Calculated properties

hydroxylated monoclinic ZrO2(-111), with 4.5 bridging OH per nm², reaction MoCl5 → MoCl4* + Cl* at a full inhibitor layer of bis(dimethylamino)dimethylsilane (bound by SiMe2(NMe2)2 + H* → SiC4H12N* + C2H7N; 2.3 per nm²), less one molecule per cell,, 1.33 nm² cell, gas at 10 Pa / transition-state theory on rev-vdW-DF2//r2SCAN+rVV10 (remark: not checked against measurements; from a constrained structure, not a true saddle; with estimated vibrations) / Arrhenius activation energy Ea with the adsorbed state as initial state, T = 400 °C 0.80 eV / log10 of the surface reaction rate constant relative to the adsorbed state, k in s⁻¹, T = 400 °C 7.6 / log10 of the gross forward rate per site in s⁻¹ at 400 °C, not corrected for the reverse reaction 4.1
amorphous indium gallium zinc oxide with an atomic ratio of In:Ga:Zn = 5:1:3, O atom (bonded to 3 In and 1 Zn; 3.70 Å from the defect) at interstitial H (charge +1; as a hydroxyl; nearest metals In at 2.5 Å, In at 2.5 Å, In at 3.0 Å, In at 3.0 Å and In at 3.0 Å) / DFT-r2SCAN (remark: not checked against measurements; a learned potential made the glass; without the cell's charged background, about 0.2 eV higher per unit of positive charge; with the core hole its sign may differ) / O 1s XPS binding energy shift (initial-state approximation) referenced to the mean of all O sites in the defect-free film 0.16 eV / initial-state chemical shift of the O 1s XPS binding energy from the same atom's defect-free value -0.03 eV
gas-phase dissociative electron attachment e⁻ + TaCl(OMe) → TaCl + OCH3⁻ / r2SCAN-D4//ωB97X-D3(BJ) (remark: not checked against measurements; a ground state's spin is unsure) / 0 K thermochemical limit for the reaction 4.17 eV
conversion of adsorbed H2O and adsorbed chlorine into adsorbed HCl and adsorbed OH on Mo(111) / harmonic transition-state theory on RPBE//rev-vdW-DF2 (remark: freeing the products takes more than this barrier; a lower minimum lies just before the saddle; only an estimate, as no saddle converged; a reactant or product has no intact minimum) / log10 of the forward reaction rate per site in s⁻¹ at unit coverages and 200 °C 0.9 / log10 of the forward reaction rate per site in s⁻¹ at unit coverages and 300 °C 3.1 / log10 of the forward reaction rate per site in s⁻¹ at unit coverages and 400 °C 4.7
gaseous PCl2(NEt2), name: dichloro(diethylamino)phosphine / ωB97M-V without VV10//ωB97X-D3(BJ) (remark: not checked against measurements) / mean static electronic polarizability volume α′ 16.8 Å3
bare (0001) face of ruthenium, bis(tert-butylimido)bis(dimethylamido)molybdenum adsorbed, supercell area of 1.57 nm² / r2SCAN+rVV10 / molecular adsorption energy, E(surface + molecule) − E(surface) − E(molecule) -4.20 eV
CH3CCH adsorbed on Al/Co-terminated CoAl(110) / detailed balance with unit sticking on r2SCAN+rVV10//rev-vdW-DF2 (remark: the same calculation in rev-vdW-DF2 missed its lab check on binding energies; the slab's lower magnetic state isn't used) / log10 of the desorption rate constant in s⁻¹ at 200 °C -17.2 / log10 of the desorption rate constant in s⁻¹ at 300 °C -11.2 / log10 of the desorption rate constant in s⁻¹ at 400 °C -6.9
amorphous SiO2 surface bearing 4.1 OH groups per nm², reaction O-H* + HfCl4 → O-HfCl3* + HCl at a full inhibitor layer of pivalic acid (bound by tBuCOOH + OH* → C5H9O2* + H2O; 2.8 per nm²), less one molecule per cell,, 1.45 nm² supercell, gas pressure 10 Pa / transition-state theory on r2SCAN+rVV10 (remark: not checked against measurements; one patch of a glass that a learned potential made; the slab has a lower form; with estimated vibrations) / log10 of the net rate per site in s⁻¹ at 150 °C, ignoring competing reactions 4.2 / log10 of the net rate per site in s⁻¹ at 250 °C, ignoring competing reactions 4.1 / log10 of the net rate per site in s⁻¹ at 350 °C, ignoring competing reactions 4.0
the gas-phase dissociative electron attachment e⁻ + PH(CF3) → PH⁻ + CF3 / CCSD(T)//ωB97X-D3(BJ) (remark: not checked against measurements) / 0 K thermochemical limit for the reaction 1.85 eV
gas-phase reaction TeH(OSiMe3) → Te + SiMe3(OH) / ωB97M(2)//PBE0-D3(BJ) (remark: not checked against measurements; the products need a change of spin) / ΔH‡ (298 K), one step 166.8 kJ mol⁻¹
gas-phase dissociative ionization e⁻ + Ti(OEt) → Ti + OEt⁺ (rearranged) + 2 e⁻ / CCSD(T)//ωB97X-D3(BJ) (remark: not checked against measurements; a ground state's spin is unsure) / 0 K thermochemical limit for the reaction 10.21 eV
GB diffusion of Te in the Σ5 (310)[001] symmetric tilt GB of fcc Ag / DFT-PBEsol (remark: the same calculation in r2SCAN missed its lab check) / segregation energy referenced to the solute's lowest-energy site in bulk Ag (negative values favor segregation) -0.70 eV
m-HfO2(-111) (clean), reaction HfCl3* → HfCl2* + Cl* (further dissociation; following HfCl4 → HfCl3* + Cl*; the grafted Hf is bonded to two O of the surface), surface supercell of 1.31 nm² / r2SCAN+rVV10 / transition-state interatomic distance of the Cl–Hf bond made in the reaction 2.81 Å / d(Hf–Cl) at the TS (bond cleaved) 3.75 Å / lower bound on the TS imaginary frequency 65 1/cm
3C-SiC, vacancy–vacancy complex (v_Si–v_C), 3C polytype, charge -1, spin 1/2, about Cs symmetry, nucleus: Si with 4 C at 1.83 to 1.91 Å, 1.83 Å from the atom with the most spin, mean of 2 alike / PBEsol on HSE06 geometries (remark: the isotropic part lacks core polarization) / isotropic hyperfine interaction with the ²⁹Si nucleus 21.3 MHz / A_dip(²⁹Si) (A∥ = A_iso + 2A_dip) 0.61 MHz
Hf3Al2 [#136] / r2SCAN+rVV10//rev-vdW-DF2 / E_form -0.38 eV per atom
isolated system of one neutral germanium atom and one neutral silver atom, lowest electronic state found, head-on collision, vs. center-of-mass energy / scalar-relativistic MP2 (remark: not checked against measurements) / closest-approach distance at 1 eV 1.846 Å / closest-approach distance at 3 eV 1.747 Å / closest-approach distance at 10 eV 1.569 Å / closest-approach distance at 30 eV 1.358 Å / closest-approach distance at 100 eV 1.108 Å / closest-approach distance at 300 eV 0.877 Å
Si–Si bond cleavage in Si(SiH3)2(OH)-SiH3 (a cluster model of silicon) via acid hydrolysis with aqueous H3O⁺, direct reaction in 1 M etchant without forming an adduct, 3 extra explicit solvent waters / ωB97M-V/SMD//B3LYP-D4 (remark: this method missed its lab check; probably too high, as the hydronium must stay beside the bond) / gas-phase electronic component of the free-energy barrier at 25 °C 262.2 kJ mol⁻¹ / continuum solvation contribution to the Gibbs energy of activation at 25 °C -169.6 kJ mol⁻¹ / zero-point energy contribution to the Gibbs free energy of activation at 25 °C 6.7 kJ mol⁻¹ / thermal enthalpy contribution to ΔG‡ at 25 °C -7.0 kJ mol⁻¹ / entropic barrier −TΔS‡ at 25 °C 68.3 kJ mol⁻¹
gaseous pentamethylcyclopentadiene (C5Me5H), C atom (bonded to 3 C; C-C 1.35 to 1.51 Å; one of 2 alike), free molecule / r2SCAN on r2SCAN+rVV10 geometries / ground-state Bader charge of C 0.02 e / net Bader charge of the core-ionized carbon atom, core-hole charge included -1.20 e
Ge (Fd-3m) doped with 0.463 at.% substitutional N (2.0×10²⁰ cm⁻³), periodic dopants in charge state q = 0, undoped lattice parameters from r2SCAN, w/o SOC, CB edge taken as Ec(L) / LAK on r2SCAN geometries (remark: not checked against measurements) / folding-corrected conduction band slope dE/dk relative to the undoped band's, at the energy one electron per dopant would fill up to 0.80 / spectral weight of the unfolded conduction band at the level corresponding to one electron per dopant 79 % / N-derived fraction of the conduction band (CB) at the nominal Fermi level for one electron per impurity 1.8 % / conduction-band character from the original atom on the dopant site before substitution, at the one-electron-per-dopant Fermi level 0.5 %
oxygen vacancy, low-density amorphous InGaZnO4, 4.75 g/cc, N = 168 atoms, sample 3 / HISS + transition-state theory with r2SCAN prefactors (remark: a learned potential made the glass; not checked against measurements) / log D (base 10, D in cm²/s) for the +2 charge state at 100 °C -23.4 / log D (base 10, D in cm²/s) for the +2 charge state at 200 °C -18.7 / log D (base 10, D in cm²/s) for the +2 charge state at 300 °C -15.6 / log D (base 10, D in cm²/s) for the +2 charge state at 400 °C -13.4
OH/NH-covered β-Si3N4(0001), with 6.0 OH nm⁻² and 6.0 NH nm⁻², reaction N-H* + butanal → N-(butanal·H)*, supercell area of 1.50 nm² / rev-vdW-DF2//r2SCAN+rVV10 (remark: r2SCAN+rVV10 missed its lab check on barriers; a lower path may exist; the slab has a lower form) / activation barrier from the adsorbed state 2.22 eV / energy of the transition state with respect to the separated reactants 1.53 eV
one Cu atom filling a monovacancy 1.8 Å beneath the Rh(100) surface / RPBE on rescaled rev-vdW-DF2 geometries (remark: the same calculation in rev-vdW-DF2 missed its lab check on pure metals) / E_sub (Cu replacing Rh, solid Cu and Rh as references) 0.31 eV / energy of segregation from the corresponding site 3.7 Å deep to this site (negative if favorable) -0.04 eV
OsAl [Pm-3m], interstitial F, most stable site, F next to 2 Al and 2 Os, F taken from F2 gas / PBEsol on rescaled r2SCAN geometries (remark: not checked against measurements) / heat of solution without zero-point correction 1.42 eV / heat of solution with the ZPE correction calculated in r2SCAN 1.45 eV
amorphous phase of Si2N2O, reaction Si-N + H2 → Si-H + H-N of one molecule with one Si-N bond, one typical 1.75 Å Si–N bond, bonded neighbours: 1 O and 3 N for the target Si, 3 Si for the outgoing N, whose back-bonds lie at 119° and 132° to the bond / PBE0-D3(BJ) on r2SCAN+rVV10 geometries (remark: not checked against measurements; a learned potential made the glass) / pre-reactive complex energy relative to the separated reactants (free molecule and empty glass) 0.36 eV
BSG (Si30B8O72, B:Si = 4:15), one H2 molecule, one amorphous cell, at its Si8B2O10 ring bottleneck, nearest atom 2.05 Å from the center in the gas-free matrix, minimum penetrant–matrix distance H–O 2.27 Å / r2SCAN+rVV10 (remark: not checked against measurements; the glass is a bond-switching model) / energy barrier for permeation from the gas phase to the highest saddle point on the most favourable path through the glass 0.43 eV / Ea for diffusion (highest transition state on the easiest route through the glass vs. the most stable site) 0.57 eV / ZPE correction to the permeation barrier 0.11 eV
rhombohedral YOF, Ta atom occupying an Y lattice site, dopant-favourable growth limit, (Δμ_Ta, Δμ_Y) = (0, -3.03) eV with respect to the elements / r2SCAN with HSE06 band edges (remark: not checked against measurements) / midgap formation energy 0.00 eV
α-PbO2-type (TiO2)_12 cell with 2 × Lu_Ti and 1 × V_O, minimum-energy configuration among those examined, symmetry P1, at zero applied stress / HSE06 on r2SCAN+rVV10 geometries (remark: not checked against measurements; the α-PbO2-type cell is partly reconstructed; the α-PbO2-type cell's phonons weren't tested; 4f levels left out) / computed band gap Eg 4.32 eV
Br in place of one Si atom 1.4 Å below the Si-terminated NiSi2(111) surface, Br relaxes off the site / RPBE on rescaled rev-vdW-DF2 geometries (remark: the same calculation in rev-vdW-DF2 missed its lab check on pure metals; metastable, as the impurity lies over 1 eV lower away from the site) / E_sub (Br from HBr(g) − ½H2(g), Si to Si(s)) 3.46 eV / energy of segregation from the corresponding site 4.6 Å deep to this site (negative if favorable) -0.25 eV
Ta(110) (clean surface), ordered monolayer of the phosphonic acid C8H19O3P (R-PO(OH)2 → RPO3H* + ½ H2, R = octyl), coverage 5.21 molecules nm⁻², 2 per surface cell / BEEF-vdW on rev-vdW-DF2 geometries (remark: this kind of calculation missed its lab check; such changes were mostly too negative) / change in work function after coating (Δφ) -2.56 eV
wurtzite-type GaN, (0001) thin film under -1% epitaxial strain, equal biaxial, single domain / DFT (LDA) (remark: not checked against measurements) / d33,eff of a clamped film along the film normal 1.65 pm/V
amorphous In-Zn oxide (In:Zn = 1:3), O atom (bonded to 3 Zn at 1.86 to 1.96 Å), defect-free, quenched sample 4 / LAK on r2SCAN geometries (remark: such values missed their lab check; a learned potential made the glass) / ¹⁷O quadrupolar coupling constant C_Q 4.23 MHz
the reaction CH3CHC(O)CCHCHC* + O* → CH3CC(O)CCHCHC* + OH* on Ir(111) / rev-vdW-DF2 (remark: this method missed its lab check) / ETS − EIS, with the reactants adsorbed separately as the initial state 1.25 eV